First-principles data

NbCuSi [I4/mmm] / r2SCAN / mean Bader charge on niobium atoms: 0.98 e / mean Bader charge on copper atoms: -0.25 e / mean Bader charge on silicon atoms: -0.73 e